Simulation summary

Crystal	Space group	Method	Minimum first-shell distance around Cl [Å]	Distance from Cl to its farthest first-shell neighbor [Å]
AlCl₃	#12	PBE+D3(BJ)	2.329	2.330